DFT results

formula	space group	system	functional	remark	result
clean AlN(10-10)	-	band of the free N-H stretch of weakly hydrogen-bonded NH2 bonded to Al and N (one mode per cell) at the reacting site after the step N2H4(g) → N2H3* + H* (at two bonded surface atoms (bare Al and bare N)), 1.2 nm² cell	r²SCAN+rVV10	the product may have lower forms	average bond length for the stretching mode 1.018 Å; interatomic force constant along the bond axis, from the Cartesian Hessian 38.9 eV/Å²
a 4-atom Ru cluster on Cu(100)	-	lowest heaped or upright form	r²SCAN+rVV10	its magnetic state differs between methods	d_min(Ru-Ru) in the cluster 2.26 Å; min. distance to a surface copper atom 2.48 Å; qB(cluster) -0.17 e; total Hirshfeld spin moment of the cluster 6.1 Bohr magnetons; E_adh (vs. isolated cluster at its as-adsorbed geometry, positive if bound) 9.08 eV
gas-phase reaction Hf(nBu)Cl3 → HfCl3 + nBu	-	-	CCSD(T)//PBE0-D3(BJ)	not checked against measurements	bond dissociation energy at 298 K (as an enthalpy) 307.5 kJ mol⁻¹
gaseous PCl2(NEt2)	-	name: dichloro(diethylamino)phosphine	binary-encounter-Bethe (BEB) theory on Hartree-Fock orbitals with an ωB97M-V threshold	not checked against measurements	total ionisation cross section σ_ion for 10 eV electrons 0.175 Å²; total ionisation cross section σ_ion for 12 eV electrons 0.729 Å²; total ionisation cross section σ_ion for 15 eV electrons 2.53 Å²; total ionisation cross section σ_ion for 20 eV electrons 7.28 Å²; total ionisation cross section σ_ion for 30 eV electrons 14.3 Å²; total ionisation cross section σ_ion for 50 eV electrons 20.3 Å²
polar Pca2₁ phase of HfO2 with 6.25 cat.% Sr and compensating vacancies on 3.12% of O sites	-	(111) film, -2% epitaxial strain, one Hf30Sr2O62 SQS supercell	r²SCAN	not checked against measurements	theoretical bandgap (counting any defect levels) 4.36 eV
alpha-CaF2	-	substitutional B on the F site (BF)	r²SCAN	this charge state isn't settled	shortest B–F separation, defect charge 0 1.57 Å; displacement of B from the lattice site in charge state 0 0.58 Å; shortest B–Ca separation, defect charge -2 2.32 Å; displacement of B from the lattice site in charge state -2 0.46 Å; shortest B–Ca separation, defect charge -4 2.37 Å; displacement of B from the lattice site in charge state -4 0.93 Å
the gas-phase reaction WO2Me2 → WO2Me + Me	-	-	a collision-limit estimate on ωB97M(2)//PBE0-D3(BJ)	not checked against measurements	log10(k∞,max/s⁻¹) at 200 °C -19.6; log10(k∞,max/s⁻¹) at 300 °C -13.0; log10(k∞,max/s⁻¹) at 400 °C -8.3
5-layer stack of BN in Ab Ba Ac Ba Ab stacking	-	sites labeled bottom to top, uppercase for anions and lowercase for cations	optB86b-vdW	not checked against measurements	lattice constant a (taken from the isolated layer and kept fixed) 2.510 Å; interlayer adhesion energy per interface 25.47 meV/Å²; potential step ΔV (upper minus lower vacuum) 0.0 mV; out-of-plane 2D polarization (positive upward) 0.000 pC/m
dissociation of Al(N(CH3)2)2Cl* into Al(N(CH3)2)2* and Cl* on Al-terminated θ-CuAl2(001)	-	-	RPBE//rev-vdW-DF2	this method puts whole depositions too far uphill	reaction energy with each species adsorbed separately 0.29 eV
O vacancy in amorphous Ga–Zn–O with a cation ratio Ga:Zn of 2:1	-	sample average, EF set to the CBM, μ = ½E(O2)	HSE06 (relaxed in HSE06)	a learned potential made the glass; not checked against measurements	formation energy at the most stable site in charge state +2 3.42 eV; formation energy at the most stable site in charge state 0 2.78 eV
SnIrHf	P-62m	r²SCAN geometry	GGA-PBEsol	-	mean Fermi velocity vF 6.18 ×10⁵ m/s
gaseous ReF3⁺	-	cation of: rhenium trifluoride	ωB97M-V//ωB97X-D3(BJ)	-	ground-state spin multiplicity (2S + 1) 4